Calculated properties

Q: What does HISS give for TaNbRh4Al6 [I4/mmm]?
A: The calculated energy gap is 0.0 eV.